DFT results

Q: What does PBE give for AlAs5Ga5P in Pm?
A: The volume is 23.2 Å³ per atom.

Q: What does PET-OMat-S (machine-learned potential) give for O3SnZn in C2/m (-0.8% equibiaxial strain in (100))?
A: The energy relative to the unstrained cell is 0.954 meV/atom and the mean in-plane stress, positive in tension is -1.464 GPa.

Q: What does HSEsol give for Ag3Br4Cu in R-3m?
A: The calculated band gap is 1.55 eV.

Task: estimate the r2SCAN result for CGe3 in P2/m.
Answer: density of states within about 0.2 eV of the Fermi level 0.131 states/eV per atom

Q: What does PBEsol give for β-Ge3N4 in P63/m (+3.6% uniaxial deformation along [1-100], cell otherwise fixed)?
A: The electron effective mass is 0.23 electron masses.

Task: estimate the LDA result for CuPt-ordered AsIn2Sb (-1.6% equibiaxial strain in (11-20)).
Answer: energy relative to the unstrained cell 4.846 meV/atom and mean in-plane stress, positive in tension -1.593 GPa

Task: estimate the PBEsol result for Al5Nb3 in Pmmm (-1.5% equibiaxial strain in (001)).
Answer: longest distance from Al to its first shell of neighbours 3.031 Å and strain normal to the (001) plane 1.311 %

Q: What does PBE+D3(BJ) give for Mo2S3Se in P-6m2 (P-6m2-ordered, unlike-pair fraction 20%)?
A: The energy relative to the P3m1 order is 1.033 meV/atom.

Q: What does PET-MAD-S 1.6+D3(BJ) (machine-learned potential) give for BiSbSeTe2 in R3m (remark: without LO-TO splitting)?
A: The highest zone-center phonon is 175 cm⁻¹.

Task: estimate the PBE result for ZrNbMn in Imma (-1.6% uniaxial strain along [001]).
Answer: lattice constant a 5.330 Å, lattice constant b 5.558 Å, lattice constant c 6.979 Å, density 7.680 g/cm³, mean distance to the nearest neighbour 2.687 Å and shortest distance from Nb to its first shell of neighbours 2.598 Å

Task: estimate the RPBE result for NiSi in F-43m (remark: doubtful: it includes the strain energy of another functional's geometry).
Answer: energy relative to the Pnma structure 771.1 meV/atom

Q: What does HSE06 give for YC3O6H3 in R3m?
A: The calculated smallest direct gap is 5.712 eV.

Q: What does PBEsol give for Rh2NiCu2Al5 in C2/m (+1.6% uniaxial strain along [010])?
A: The density of states within about 0.2 eV of the Fermi level is 0.315 states/eV per atom, the energy relative to the unstrained cell is 2.353 meV/atom and the uniaxial stress, positive in tension is 3.467 GPa.

Q: What does PBE give for GeSi in Pmma (-1% equibiaxial strain in (010))?
A: The lowest optical phonon at the zone centre (negative if imaginary) is 97.99 cm⁻¹.

Q: What does rev-vdW-DF2+U give for rock-salt BiHo?
A: The magnetic moment is 1.89 μB per atom.

Task: estimate the LDA result for a sheet of ZnGeSe2 (remark: doubtful).
Answer: ionization energy 6.20 eV

Task: estimate the HSE06 result for a sheet of CdZnBr4 (on the lattice of CdZnCl4).
Answer: calculated band gap 4.63 eV

Task: estimate the PBEsol result for HfS2Se2Sn in C2 (remark: without LO-TO splitting).
Answer: highest zone-center phonon 357 cm⁻¹

In experiments on unstrained CSi (cubic, F-43m), the smallest direct gap is 6.0 eV (300 K).
Q: What does HSE06@PBE give for 19H-CSi (-1.2% equibiaxial strain in (0001))?
A: The calculated smallest direct gap is 4.154 eV.

Task: estimate the MACE-MPA-0 (machine-learned potential) result for CoNiPtRu in Pmmm (remark: without LO-TO splitting).
Answer: highest zone-center phonon 210 cm⁻¹

Q: What does PBEsol give for CaHfLiNbO6 in F-43m (remark: without LO-TO splitting)?
A: The highest zone-center phonon is 933 cm⁻¹.

Task: estimate the LDA result for GaInNSb in P3m1 (biaxially strained by -3% in the (0001) plane, cell otherwise fixed).
Answer: density of states within about 0.2 eV of the Fermi level 0.233 states/eV per atom and mean in-plane stress, positive in tension -6.051 GPa

Q: What does PW91 give for TaAg in Cmmm (remark: doubtful: it includes the strain energy of another functional's geometry)?
A: The formation energy is 0.34 eV per atom.

Task: estimate the HSE06@PBE result for rock-salt CsF in Fm-3m.
Answer: calculated smallest direct gap 7.687 eV

Task: estimate the PBE result for YbMn2Sb2 in P-3m1 (-3% biaxial strain in the (0001) plane) (remark: doubtful: the average over energy may be far from the value at the Fermi level itself, and can even change the other way).
Answer: density of states within about 0.2 eV of the Fermi level 0.936 states/eV per atom

Q: What does PBE+D3(BJ) give for MoTe8W3 in Pm (uniaxially strained by -3% along [100])?
A: The density of states within about 0.4 eV of the Fermi level is 0.274 states/eV per atom, the energy relative to the unstrained cell is 10.06 meV/atom and the uniaxial stress, positive in tension is -4.354 GPa.

Task: estimate the PET-OMat-S (machine-learned potential) result for Ba2BiO6Ta in P4/mmm (pressurized to 8 GPa).
Answer: volume 15.4 Å³ per atom

Q: What does TPSS give for Cd2SeSnTe2 in P-3m1 (remark: doubtful: it includes the strain energy of another functional's geometry)?
A: The formation energy is -0.36 eV per atom.

Task: estimate the PBE result for Si2GeC in P-4m2 (+1.6% uniaxial strain along [110]).
Answer: volume 15.5 Å³ per atom

Q: What does MACE-MPA-0 (machine-learned potential) give for Pt3NiGe2Si2 in Pm?
A: The formation energy is -0.53 eV per atom.

Task: estimate the r²SCAN+D3(BJ) result for CdSnO2 in P4mm (at 1 GPa).
Answer: lattice constant a 3.872 Å, lattice constant c 4.333 Å, density 6.727 g/cm³, mean distance to the nearest neighbour 2.179 Å, shortest distance from Sn to its first shell of neighbours 2.161 Å and longest distance from Sn to its first shell of neighbours 2.161 Å

Measurements on NY (Fm-3m) find a band gap of 1.5 eV.
Task: estimate the HSE06 result for B1 NY.
Answer: calculated band gap 1.03 eV